Computed values

Compound; Space group; Method; per-atom electron population of the occupied In(5p) states; Barycentre of the filled part of the In 5p band referenced to the Fermi energy [eV]
Ag₂CuIn; I-4m2; r2SCAN meta-GGA; 2.7; -3.40